* second transition state in the aqueous oxidation of the In-As bond of In(OH)2(H2O)-AsH2 (a cluster model of InAs) by H2O2 with H3O⁺, 3 further explicit waters, etchant at 1 mol/L, its parts already together, multistep oxidation; at this point: 2 H transfers: ωB97M-V/SMD//B3LYP-D4 WBI(In–As_leaving) 0.65, IAO net charge q(In) of the central atom 1.46 e, partial charge on the leaving arsenic from intrinsic atomic orbital analysis 0.81 e
* the intermediate in the aqueous oxidation of the In-As bond of In(OH)2(H2O)-AsH2 (a cluster model of InAs) by Br2, 3 further explicit waters, etchant at 1 mol/L, multistep oxidation; at this point: with the bond whole and no new group other than water on the metal after the oxidant has split: ωB97M-V/SMD//B3LYP-D4 WBI(In–As_leaving) 0.38, IAO net charge q(In) of the central atom 1.53 e, partial charge on the leaving arsenic from intrinsic atomic orbital analysis 0.48 e
* TS1 structure for attack of HBr on In(OH)₂(H₂O)-AsH₂ (a molecular model of InAs) leading to In–As cleavage in water, 3 further explicit waters, etchant at 1 mol/L, its parts already together, a path on which the metal first binds the new group; at this point: In-Br forms: ωB97M-V/SMD//B3LYP-D4 WBI(In–As_leaving) 1, IAO net charge q(In) of the central atom 1.22 e, partial charge on the leaving arsenic from intrinsic atomic orbital analysis -0.09 e, Wiberg index of the developing In···Br bond 0.27
* first intermediate in the cleavage of the In–As bond of the InAs cluster model InCl₂(H₂O)-AsH₂ by HCl in aqueous solution, 3 further explicit waters, etchant at 1 mol/L, its parts already together, a path on which the metal first binds the new group; at this point: with the bond whole and a new group other than water on the metal: ωB97M-V/SMD//B3LYP-D4 WBI(In–As_leaving) 0.94, IAO net charge q(In) of the central atom 0.91 e, partial charge on the leaving arsenic from intrinsic atomic orbital analysis -0.13 e
* the fourth transition state in the aqueous oxidation of the In-As bond of In(OH)2(H2O)-AsH2 (a cluster model of InAs) by H2O2 with H3O⁺, 3 further explicit waters, etchant at 1 mol/L, its parts already together, multistep oxidation; at this point: In-As breaks: ωB97M-V/SMD//B3LYP-D4 (remark: the vibrations don't confirm a saddle) WBI(In–As_leaving) 0.07, IAO net charge q(In) of the central atom 1.62 e, partial charge on the leaving arsenic from intrinsic atomic orbital analysis 0.59 e
* first transition state in the aqueous cleavage of the In-As bond of In(OH)2(H2O)-AsH2 (a cluster model of InAs) by acetic acid, 3 further explicit waters, etchant at 1 mol/L, a path on which the metal first binds the new group; at this point: In-O forms: ωB97M-V/SMD//B3LYP-D4 WBI(In–As_leaving) 1, IAO net charge q(In) of the central atom 1.29 e, partial charge on the leaving arsenic from intrinsic atomic orbital analysis -0.10 e, Wiberg index of the developing In···O bond 0.10
* intermediate that forms as the OH⁻ ion splits the In–As bond of an aqueous In(OH)₂(H₂O)-AsH₂ cluster used to model InAs, 3 further explicit waters, etchant at 1 mol/L, hydrolysis; at this point: with the bond broken and no new group other than water on the metal: ωB97M-V/SMD//B3LYP-D4 WBI(In–As_leaving) 0.06, IAO net charge q(In) of the central atom 1.56 e, partial charge on the leaving arsenic from intrinsic atomic orbital analysis -0.65 e
* first transition state in the aqueous oxidation of the In-As bond of In(OH)2(H2O)-AsH2 (a cluster model of InAs) by Cl2, 3 further explicit waters, etchant at 1 mol/L, multistep oxidation; at this point: In-Cl forms, As-Cl forms and Cl-Cl breaks: ωB97M-V/SMD//B3LYP-D4 WBI(In–As_leaving) 0.88, IAO net charge q(In) of the central atom 1.28 e, partial charge on the leaving arsenic from intrinsic atomic orbital analysis -0.08 e